With SevenNet-l3i5+D3(BJ) (machine-learned potential), we obtain for the (11-20) facet of BaOsF6 (R-3m) (11.3 Å thick film) a surface energy of 0.36 J/m2. Calculations on the (10-10) facet of UPtAl (P-62m) (5.9 Å thick film) with DFT (LDA) yield a magnetic moment of 0.81 μB/atom.